With r²SCAN+rVV10, we obtain for a single Ga adatom on Pt(111) (remark: the program warned about an electronic state) a distance to the nearest Pt atom (at its lowest site) of 2.47 Å, a height above the clean surface's outermost atom (at its lowest site) of 1.90 Å, a Bader charge (at its lowest site) of 0.63 e, a magnitude of its Hirshfeld spin moment (at its lowest site) of 0.00 μB and an energy in the hcp hollow less that in the fcc hollow of -0.022 eV.